Computed values

r2SCAN gives Na4BaO3 [I-4m2] a volumetric mass density of 3.40 g/cm3, a decomposition energy (negative if stable) of 35 meV/atom and a cohesive energy per atom of 3.53 eV atom⁻¹. r2SCAN gives BaSc(BO3)(CO3) [R3c] a volumetric mass density of 3.87 g/cm3, a decomposition energy (negative if stable) of 19 meV/atom and a cohesive energy per atom of 6.53 eV atom⁻¹. PBE predicts that Fe2O2(CO3) [Cc] has a volumetric mass density of 3.65 g/cm3, a decomposition energy (negative if stable) of 52 meV/atom and a cohesive energy per atom of 5.42 eV atom⁻¹. r2SCAN gives GdMg5Cu2 [Immm] a volumetric mass density of 4.06 g/cm3, a decomposition energy (negative if stable) of 41 meV/atom, a cohesive energy per atom of 2.62 eV atom⁻¹ and a density of states at the Fermi level of 0.46 per eV per atom. r2SCAN gives FePd2Te2 [Ibam] (spin-paired calculation) a volumetric mass density of 9.47 g/cm3, a cohesive energy per atom of 3.59 eV atom⁻¹ and a density of states at the Fermi level of 0.541 per eV per atom. r2SCAN gives Pb3Bi [Pmm2] a volumetric mass density of 11.01 g/cm3, a decomposition energy (negative if stable) of 42 meV/atom, a cohesive energy per atom of 2.64 eV atom⁻¹ and a density of states at the Fermi level of 0.52 per eV per atom. r2SCAN predicts that ScZr7Co16In8 [I4mm] has a volumetric mass density of 8.45 g/cm3, a decomposition energy (negative if stable) of 61 meV/atom, a cohesive energy per atom of 4.57 eV atom⁻¹ and a density of states at the Fermi level of 0.28 per eV per atom. r2SCAN gives ordered In0.5Ga0.5Te [Cm] a volumetric mass density of 5.28 g/cm3, a decomposition energy (negative if stable) of 12 meV/atom and a cohesive energy per atom of 2.89 eV atom⁻¹. PBE gives SrB4O7 [P1] a volumetric mass density of 3.02 g/cm3 and a cohesive energy per atom of 6.63 eV atom⁻¹. Experimentally, SrB4O7 (Pmn21) has a density of 4 g/cm³. r2SCAN gives La9Ni2Sb3As6 [R-3m] (no spin) a volumetric mass density of 6.36 g/cm3, a cohesive energy per atom of 5.02 eV atom⁻¹ and a density of states at the Fermi level of 0.15 per eV per atom. r²SCAN+U gives Zn3NiO4 [Pm-3m] a volumetric mass density of 6.89 g/cm3 and a decomposition energy (negative if stable) of 80 meV/atom. r2SCAN predicts that CePoO4 [P4/mmm] has a volumetric mass density of 8.52 g/cm3, a decomposition energy (negative if stable) of 44 meV/atom and a cohesive energy per atom of 5.28 eV atom⁻¹.